crystal	system	method	remark	BE(C 1s) relative to the Fermi edge with single-line experimental calibration [eV]
uncovered (110) face of molybdenum	C atom (bonded to 3 H, and to 2 Mo of the surface) of intact adsorbed AlHMe2, adsorbed at a surface density of 0.89 × 10¹⁴ per cm²	PBEsol ΔSCF on r2SCAN+rVV10 geometries	its lab check passed, but had no case like this; partly dissociated, with a bond stretched by over 18%; at best metastable, as a reacted form is lower	284.17